DFT results

With r²SCAN, we obtain for Ca2MgPt2 (Immm) a magnitude of e²qQ/h at the Mg site of 14.0 MHz and a position of the highest-frequency peak in the magnesium NQR spectrum of 3.85 MHz.

With r²SCAN, we obtain for LaAu2AlSi (P4/nmm) a mean atoms-in-molecules (AIM) basin volume for La of 21.6 Å³, a mean atoms-in-molecules (AIM) basin volume for Au of 27.3 Å³, a mean atoms-in-molecules (AIM) basin volume for Al of 8.9 Å³ and a mean atoms-in-molecules (AIM) basin volume for Si of 15.6 Å³.

Calculations on CoGa4Ir2Y (R-3m) with r²SCAN yield an electric field gradient V_zz at Y of 0.76 ×10²¹ V/m², a η_Q(Y) of 0.24, an electric field gradient V_zz at Co of -0.43 ×10²¹ V/m², a η_Q(Co) of 0.36, a magnitude of e²qQ/h at the Co site of 4.40 MHz and a position of the highest-frequency peak in the cobalt NQR spectrum of 0.930 MHz.

Calculations on ordered ZrIn0.75Al0.25 (P4/mmm) with r²SCAN yield a reflectance at 450 nm of 46 %, a reflectance at 550 nm of 46 %, a reflectance at 633 nm of 49 % and a reflectance at 650 nm of 49 %.

Calculations on Ge3MoPd2 (Pmc21) with r²SCAN yield a nearest-neighbour Pd–Ge distance of 2.47 Å and a nearest-neighbour Mo–Ge distance of 2.57 Å.

Calculations on Ag7Pd2Sr3 (R-3m) with r²SCAN yield a real part ε_1 of the complex permittivity for 633 nm light of -7.9 and an imaginary relative permittivity (2nk) at 633 nm of 7.0.

With r²SCAN, we obtain for Al2BaPdPt (P4/nmm) a plasma energy ħω_p of 4.57 eV, a root-mean-square Fermi velocity of 5.52 ×10⁵ m/s, a ρ_0 × λ of 13.7 ×10⁻¹⁶ Ω m², a lowest free-carrier plasma energy of 3.10 eV, a max. plasma freq. of 5.15 eV and a resistivity × MFP along the best axis of 10.5 ×10⁻¹⁶ Ω m².

Calculations on AuCaY2 (Cmcm) with r²SCAN yield a shear modulus of elasticity of 13.6 GPa, an elastic modulus of 36.7 GPa, a Poisson ratio of 0.35, a density ρ of 5.73 g/cm^3, a bulk modulus of 40.4 GPa and an A_U of 3.4.

With r²SCAN+rVV10, we obtain for Ba2GaS5Y (Cmc21) an effective mass of holes in the b direction of 0.85 m0, a m_h* (∥ a) of 1.9 m0 and a m*_h,∥c of 2.3 m0.

Calculations on Mn4PdZr5 (P4/mmm) with r²SCAN yield a nearest-neighbour Zr–Mn distance of 2.91 Å and a nearest-neighbour Zr–Pd distance of 2.91 Å.

With r²SCAN+rVV10 shifted to the HSE06 gap, we obtain for C4H6MnN6O3 (P21/c) a long-wavelength limit of the optical refractive index n_∞ of 1.67, an optical dielectric constant of 2.80, a 589 nm refractive index of 1.70, a birefringence in the long-wavelength limit of 0.240, a birefringence (λ = 589 nm) of 0.256 and an Abbe number V_d of 40.

With r²SCAN+U, we obtain for Eu2Co3O8 (C2/m) an avg. Bader charge (Eu) of 2.06 e, an avg. Bader charge (Co) of 1.58 e and an avg. Bader charge (O) of -1.11 e.

With r²SCAN+U, we obtain for CsNiO8Se2 (R-3) a magnitude of e²qQ/h at the Ni site of 23.1 MHz, a position of the highest-frequency peak in the nickel NQR spectrum of 11.6 MHz, an electric field gradient V_zz at Se of -6.03 ×10²¹ V/m² and a η_Q(Se) of 0.70.

With r²SCAN, we obtain for Ba2CmRuO6 (Fm-3m) a calculated band gap of 0.42 eV.

Calculations on Au2Mg2Zn (Immm) with r²SCAN yield a magnitude of e²qQ/h at the Zn site of 27.5 MHz and a position of the highest-frequency peak in the zinc NQR spectrum of 8.00 MHz.

With r²SCAN, we obtain for CuZnSe2 (P3m1) a ΔE_f of -0.48 eV per atom.

Calculations on Rb2LiVF6 (Fm-3m) with r²SCAN+U yield a V/N of 13.8 Å^3/atom.

Calculations on KMnP (P4/nmm) with r²SCAN+rVV10 shifted to the HSE06 gap yield a n_o(589 nm) of 3.33 and an index of refraction for c-polarized light (589 nm) of 2.77.

Calculations on NiAuBi2 (P-3m1) with r²SCAN yield a nearest-neighbour Ni–Au distance of 2.73 Å and a nearest-neighbour Ni–Bi distance of 2.77 Å.

Calculations on GaSn2Bi (I-42d) with HSE yield a calculated band gap of 0.00 eV.

Calculations on C5H9N9O2S (P-1) with r²SCAN+rVV10 yield a stiffness coefficient c44 of 11.9 GPa, a stiffness coefficient c55 of 10.5 GPa, a stiffness coefficient c66 of 14.5 GPa, a stiffness coefficient c14 of -3.8 GPa, a stiffness coefficient c15 of 1.9 GPa and a stiffness coefficient c16 of -7.1 GPa.

With r²SCAN+rVV10, we obtain for S4SiSn2 (P21/c) a number of 5s electrons per tin atom in filled states of 1.9, a mean energy of the filled tin 5s states measured from the valence band edge of -4.97 eV, a number of 5p electrons per tin atom in filled states of 1.6, a number of 3p electrons per silicon atom in filled states of 2.2, a number of 3p electrons per sulfur atom in filled states of 4.6 and a mean energy of the filled sulfur 3p states measured from the valence band edge of -2.66 eV.

With r²SCAN, we obtain for Pd3CuAg2 (P-3m1) a 4d-projected local density of states at the Fermi level per eV per palladium atom of 0.66, a 3d-projected local density of states at the Fermi level per eV per copper atom of 0.13 and a 4d-projected local density of states at the Fermi level per eV per silver atom of 0.033.

Calculations on Ba3ZnSi3 (Imm2) with r²SCAN yield a V/N of 29.7 Å^3/atom.

Calculations on Cl4PbRb2 (Pbam) with r²SCAN + spin-orbit coupling yield an energy separation of the spin-split valence bands of 0.00 meV, a valence-band spin-splitting strength α_v of 0.00 eV Å, a SOC-induced conduction-band spin splitting of 0.00 meV and a spin-splitting coefficient α for conduction electrons of 0.00 eV Å.

With r²SCAN, we obtain for Fe2Ir5Ru2 (C2/m) a plasma energy ħω_p of 3.66 eV, a root-mean-square Fermi velocity of 3.01 ×10⁵ m/s, a ρ_0 × λ of 12.1 ×10⁻¹⁶ Ω m², a lowest free-carrier plasma energy of 3.12 eV, a max. plasma freq. of 4.08 eV and a resistivity × MFP along the best axis of 9.73 ×10⁻¹⁶ Ω m².

Calculations on Ca3Na2O6Pu (C2/m) with r²SCAN yield a ΔE_f of -2.91 eV per atom.

With r²SCAN+rVV10, we obtain for Nb2IrS6 (C2/m) a number of 5d electrons per iridium atom in filled states of 7.5, an Ir 5d-band center vs. E_F (occupied states) of -4.48 eV, a number of 4d electrons per niobium atom in filled states of 3.9, a number of 3p electrons per sulfur atom in filled states of 4.4 and a S 3p-band center vs. E_F (occupied states) of -4.13 eV.

Calculations on Sr2PtSnO6 (P21/c) with r²SCAN yield a nearest-neighbour Pt–O distance of 2.03 Å, a nearest-neighbour Sn–O distance of 2.05 Å and a nearest-neighbour Sr–O distance of 2.47 Å.

With r²SCAN+rVV10 shifted to the HSE06 gap, we obtain for Ag2K2SnTe4 (Fmm2) a long-wavelength limit of the optical refractive index n_∞ of 2.86, an optical dielectric constant of 8.18, a 589 nm refractive index of 3.87, a birefringence in the long-wavelength limit of 0.417, a birefringence (λ = 589 nm) of 1.468 and a direct optical absorption onset E_onset at 1 μm⁻¹ of 1.60 eV.

With r²SCAN, we obtain for LaMgY3 (C2/m) a nearest-neighbour Y–Mg distance of 3.27 Å, a nearest-neighbour La–Mg distance of 3.44 Å and a nearest-neighbour Y–Y distance of 3.56 Å.

With r²SCAN, we obtain for C5Nb5Sc (C2/m) an imaginary part of the dielectric constant due to interband transitions at 3 eV of 15 and an imaginary part of the dielectric constant due to interband transitions at 5 eV of 12.